{"compound": "Cu", "space_group": "No. 225", "system": "ordered alloy with Ir substituting for 1 of 16 Cu atoms, neutral Cu15Ir cell of space group Im-3m, uniaxial tension along [110], other stress components relaxed", "method": "RPBE", "true tensile stress at 1% strain [GPa]": 1.25, "true tensile stress at 2.5% strain [GPa]": 2.72, "true tensile stress at 5% strain [GPa]": 4.29, "true tensile stress at 6.2% strain [GPa]": 4.67, "true tensile stress at 7.5% strain [GPa]": 4.81, "true tensile stress at 8.8% strain [GPa]": 4.68}